First-principles data

| compound | symmetry | case | theory | remark | result |
|---|---|---|---|---|---|
| cubic nickel disilicide (NiSi2) | Fm-3m | Ge randomly substituted for Si, 9% of Si sites, equivalent to 5.8 per 100 total lattice sites, no thermal vibrations, isotropic average | r²SCAN + Kubo-Greenwood on PBEsol geometries | not checked against measurements; the extrapolation to zero broadening is over 20% unsure; may be somewhat high, as the method gives the perfect crystal a resistivity too | ρ0 7.6 μΩ-cm; concentration-normalised residual resistivity of the defects 1.3 μΩ cm per % of sites |
| α-Al2O3 | R-3c | Ga on Al's site, neutral, 1e20 defects/cm³, averaged over directions | PBEsol (partly with r²SCAN force constants) + T-matrix and Boltzmann transport | the same calculation in r2SCAN missed its lab check | κL reduction at room temperature 14 %; Δ(1/κ) at room temperature 4.6 m K/kW |